Calculations on Zn on the Cd site (site 1 of 2) in MgCdTe₂ in Cm (1 in 12) with MACE-MPA-0 (machine-learned potential) yield a substitution energy of 0.04 eV.
With vdW-DF-C09, we obtain for W on the Mo site in Chevrel-phase Mo₃Se₄ (1 in 12) (remark: doubtful: it includes the strain energy of another functional's geometry) a substitution energy of 0.51 eV.
With hybrid DFT (HSE06), we obtain for Co on the Si site (4-fold site) in Pt₂Si₃ in P6₃/mmc (1 in 18) (remark: doubtful: it includes the strain energy of another functional's geometry) a substitution energy of 1.90 eV.
Calculations on Ga on the Zn site in Y₃ZnN in Pnma (1 in 8) with DFT-PBEsol yield a substitution energy of -0.72 eV.
Calculations on Se on the Cl site in ZnN₄H₈Cl₂ in C2/m (1 in 6) with hybrid DFT (HSE06) yield a substitution energy of 2.95 eV.
With hybrid DFT (HSE06), we obtain for Mg on the Nb site in C15 NbCr₂ in Fd3̄m (1 in 8) (remark: doubtful: it includes the strain energy of another functional's geometry) a substitution energy of 0.82 eV.
Calculations on O on the N site in FeRhCo₂N in P2/m (1 in 6) with DFT (r2SCAN) yield a substitution energy of -0.95 eV.
Calculations on Mn on the Fe site in FeGe₂ in I4/mcm (1 in 8) with PET-OMat-S (machine-learned potential) yield a substitution energy of -0.02 eV.
Calculations on Ni substituting for Cr in WCr2 in Fd-3m (1 in 16) with DFT (r2SCAN) yield a substitution energy of -0.39 eV.
With optB86b-vdW, we obtain for vanadium on the Nb site in Sr₃Nb₂O₇ in I4/mmm (1 in 4) (remark: doubtful: it includes the strain energy of another functional's geometry) a substitution energy of -0.36 eV.
Calculations on Sc on the Zr site (next to 5 Rh and 3 Ru) in Zr₃RuRh₂ in P3̄m1 (1 in 18) with DFT (r2SCAN) yield a substitution energy of -0.55 eV.
With SG4, we obtain for In substituting for Zn (next to 1 Se and 3 Te) in HgZn3SeTe3 in Amm2 (1 in 12) (remark: doubtful: it includes the strain energy of another functional's geometry) a substitution energy of 0.81 eV.
Calculations on Ag substituting for Cu (4-fold site) in Ca2MgCu3As4 in C222 (1 in 9) with hybrid DFT (HSE06) (remark: doubtful: it includes the strain energy of another functional's geometry) yield a substitution energy of 0.10 eV.
Calculations on K on the Rb site in Cs₃RbCu₂As₂ in Pm (1 in 4) with WC (remark: doubtful: it includes the strain energy of another functional's geometry) yield a substitution energy of 0.01 eV.
Calculations on Cu on the Co site in CoAlSi in P2₁/m (1 in 12) with hybrid DFT (HSE06) yield a substitution energy of 0.95 eV.
With PET-OMat-S (machine-learned potential), we obtain for Ni on the Cu site in Sc₂Rh₅CuB₂ in P4/mbm (1 in 4) a substitution energy of 0.31 eV.
With r2SCAN+SOC, we obtain for I on the Te site in Ti₂Te₃ in R3̄ (1 in 18) (remark: doubtful: it includes the strain energy of another functional's geometry) a substitution energy of 0.29 eV.
Calculations on Au on the Pd site in VPd₁₂ in Im3̄ (1 in 24) with WC (remark: doubtful: it includes the strain energy of another functional's geometry) yield a substitution energy of 0.01 eV.
With MS-B86bl, we obtain for P on the Sb site in V₆GeSb in Pm3̄ (1 in 4) a substitution energy of -1.58 eV.
Calculations on Se on the As site in InGaPAs in P222₁ (1 in 8) with DFT (r2SCAN) yield a substitution energy of 0.43 eV.
With hybrid DFT (HSE06), we obtain for Mn substituting for Ru in Ru2FeAl in R-3m (1 in 16) (remark: doubtful) a substitution energy of 0.21 eV.
With optB86b-vdW, we obtain for S on the O site in orthorhombic antiperovskite Ba₃SiO (1 in 8) (remark: doubtful: it includes the strain energy of another functional's geometry) a substitution energy of 2.02 eV.
With DFT (LDA), we obtain for Cd on the Zn site in Mg₂ZnO₃ in P4/mmm (1 in 8) (remark: doubtful: it includes the strain energy of another functional's geometry) a substitution energy of 1.54 eV.
Calculations on Sb on the Al site in Heusler TiCu₂Al (1 in 8) with DFT (LDA) (remark: doubtful: it includes the strain energy of another functional's geometry) yield a substitution energy of 1.56 eV.